DFT results

Q: What does B3LYP-D4/C-PCM give for the intermediate in the aqueous cleavage of the Si-B bond of SiH2(OH)-BH3⁻ (a cluster model of boron-doped silicon) by acid hydrolysis with H3O⁺ (3 further explicit waters, etchant at 1 mol/L, direct path with no adduct; at this point: with the bond whole)?
A: The d(Si–B) for the bond to the leaving group is 2.225 Å.